Simulation summary

- PbNiPdF6 in Pc, No. 7: r2SCAN+U ρ 6.06 g/cm3
- Li2SiAs2 in Fdd2: r2SCAN meta-GGA mean atomic volume 19.4 Å³/atom
- Sr2FeO4 in Cmce, No. 64: r2SCAN+U mean atomic volume 13.2 Å³/atom
- Na2ZnCo2O5 in Cm, No. 8: r2SCAN meta-GGA ΔEf -1.47 eV/atom
- LiCaVO4 in I212121, No. 24, gap: own, wavelength: 589, thickness: 500: r2SCAN+U with independent particles and r2SCAN+U's gap, at long wavelengths independent-particle refractive index in the long-wavelength limit 2.03, long-wavelength birefringence in the independent-particle approximation 0.085
- Lu2MnFeO6 in P21/c, No. 14: r2SCAN meta-GGA magnetic moment 0.40 μ_B/atom
- TlCu2GaTe4 in I-4, No. 82: r2SCAN meta-GGA mean atomic volume 29.4 Å³/atom
- ZrGa2 in Cmmm, No. 65: DFT (PBE) shear modulus G 64 GPa, modulus of elasticity 158 GPa